- Al2Mg2Te4Se in P-3m1, #164, +1% [1-100] uniaxial strain, lateral dimensions fixed: vdW-DF2 strain energy E_s 0.527 meV/atom, longitudinal stress in uniaxial tension (+) or compression (−) 0.589 GPa
- SnO (tin monoxide) in Pmn21, #31, under biaxial strain of +2% in the (001) plane: rVV10 strain energy E_s 2.566 meV/atom, ⟨σ_∥⟩ (tension positive) 1.012 GPa